Calculated properties

atomic Cu adsorbed on Al-terminated θ-CuAl2(001) precovered with 5.5 Cl per nm² (1.46 nm² cell) was studied in r2SCAN+rVV10//rev-vdW-DF2 (remark: the same calculation in rev-vdW-DF2 missed its lab check on clean surfaces; the surface itself rearranges; an adsorbed atom has sunk below the surface), where its formation energy (against Cu(s)) equals 0.05 eV and its change in adsorption energy from the clean surface (positive if weaker) equals -0.35 eV.
wurtzite AlN with O on 6.25% of the anion sites and compensating vacancies on 2.08% of the cation sites ((0001) film at 0% biaxial strain, Al47N45O3 cell) was studied in r2SCAN+rVV10 (remark: not checked against measurements), where its lattice constant a equals 3.104 Å and its lattice constant c equals 4.962 Å.
Within one-shot HSE06 on r2SCAN+rVV10 orbitals and geometries, a free-standing (-111) film of 5 cation layers cut from monoclinic (P21/c) HfO2 (1×2 cell, bare) (remark: not checked against measurements; the k-mesh can miss a band edge) is found to have an electron affinity (from the bulk band edge, mean of both faces) of 2.27 eV.
Within r2SCAN, an Al vacancy defect (Vac(Al)) in Al3Ni2 (space group P-3m1, No. 164) (remark: not checked against measurements) is found to have a migration volume (along c) of 1.9 Å³, a Vineyard attempt frequency (along c) of 12 THz and a magnitude of the saddle's imaginary frequency (along c) of 4.2 THz.
Within HSE06, interstitial H (H(i)) in gallium phosphide (GaP) (charge 0, spin 1/2, about C3v symmetry, nucleus: P with 1 H at 1.50 Å and 4 Ga at 2.38 to 2.63 Å, 2.63 Å from the atom with the most spin) (remark: this charge is never the stable one) is found to have a net spin on the atom (in its Voronoi cell) of 0.083 electrons, a net s spin on the atom (in its PAW sphere) of 0.005 electrons, a net p spin on the atom (in its PAW sphere) of -0.028 electrons and a net d spin on the atom (in its PAW sphere) of 0.046 electrons.
Within r2SCAN, an In atom (bonded to 5 O; 3.45 Å from the defect) at interstitial H (charge -1; as H on metal; nearest metals Zn at 1.6 Å, Ga at 2.4 Å, Ga at 2.6 Å, Zn at 3.3 Å and Zn at 3.4 Å) in InGaZnO4 quenched into the amorphous state at 270 K ps⁻¹ (remark: not checked against measurements; a learned potential made the glass; usually not the lowest form at this charge; includes a lasting rearrangement of the glass; without the cell's charged background, about 0.2 eV higher per unit of positive charge; with the core hole its sign may differ) is found to have an initial-state In 1s binding-energy shift (relative to its element's mean in the defect-free film) of -0.46 eV and an initial-state In 1s binding-energy shift (relative to the same atom without the defect) of -0.23 eV.
the reaction MoHCl(g) + e⁻ → MoH⁻(g) + Cl(g) was studied in PBE0-D3(BJ)//ωB97X-D3(BJ) (remark: not checked against measurements; a ground state's spin is unsure), where its thermochemical threshold energy at 0 K equals 3.50 eV.
Within r2SCAN+rVV10, the reaction Si-C + H2 → Si-H + H-C of one molecule with one Si-C bond in amorphous silicon oxycarbide with 9% C and no H (modelled as Si42C10O64) (at one 1.89 Å bond picked as typical, with the attacked Si bonded to 2 O and 2 C, and the leaving C to 4 Si at angles of 84°, 103° and 112° to the bond, with the molecule beside it, before it reacts) (remark: the glass is a bond-switching model) is found to have a Bader charge of the attacked Si of 3.02 e, a Bader charge of the leaving C of -2.69 e, a Bader charge of the molecule's attacking H of 0.00 e and a Bader charge of the transferred H of 0.00 e.